Calculated properties

When Bi₂AgSb (Pmmm, no. 47) is calculated with r²SCAN, the enthalpy of formation is 0.18 eV/atom.
When SnAlAuSe₄ (P1, no. 1) is calculated with B1WC (remark: doubtful: it includes the strain energy of another functional's geometry), the energy relative to the ordered I4̄ structure is 43.61 meV per atom.
When Ag8Al3Ga3 (Pm) (Pm order with 29% unlike pairs) is calculated with HSE12s, the computed bandgap energy is 0.00 eV.
We ran HSE06+D3(BJ) on ScMg₂As₂ (P3̄m1, no. 164) (-3% (101̄0) biaxial strain) and found that its computed bandgap energy is 0.00 eV.
When Hf2Al (Cmcm) is calculated with HSE06, the Debye characteristic temperature from elastic data is 300.0 K.
We ran HSE06 on HfMnIrSn (F-43m) and found that its cell volume per atom is 16.0 A^3/atom.
When Pd₂Ta₅ (I4/mmm, no. 139) is calculated with EAM (force field), the lowest ω_opt(Γ) (< 0 if imaginary) is 61.53 cm⁻¹.
We ran vdW-DF-cx on Au4Ag2Cd3 (C2/m) and found that its enthalpy of formation is -0.10 eV/atom.
When C₁₀H₁₀F₆IN₂P (C2/m, no. 12) (-1.5% (100) biaxial strain) is calculated with HSE06+D3(BJ) (remark: doubtful), the conduction-band effective mass is 2.22 mₑ.
When ordered In₀.₅Ga₀.₅F₃ (R3̄, no. 148) is calculated with PBEsol, the computed Eg^dir is 4.480 eV.
When Ir3RuO8 (R-3) is calculated with MS0, the computed bandgap energy is 0.00 eV.
When Sn₄MgS₂Te₃ (I4/mmm, no. 139) is calculated with PBEsol, the cell volume per atom is 27.2 A^3/atom.